First-principles data

Q: What does DFT (PBE) give for a 2D sheet of ZrSeTe (using the MoSeTe cell parameters)?
A: The average DOS within approximately ±0.2 eV of the Fermi level is 1.032 states/eV per atom.

Q: What does SevenNet-l3i5+D3(BJ) (machine-learned potential) give for CaZrO3 [P3m1] (+2% biaxial strain in the (0001) plane) (remark: without LO-TO splitting)?
A: The highest-frequency Γ mode without LO–TO splitting is 632 cm-1.

Q: What does DFT (PBEsol) give for K2GeAs2 [Ibam] (+2% biaxial strain in the (001) plane)?
A: The hole effective mass m_h* harmonically averaged over directions is 0.963 m0, the strain energy is 2.939 meV/atom and the average in-plane normal stress (+ tensile, − compressive) is 0.900 GPa.

Task: estimate the optB86b-vdW result for HfZr₄CN₄ [R3m] (ε_biax = +3% in the (0001) plane).
Answer: computed band gap E_g 0.0 eV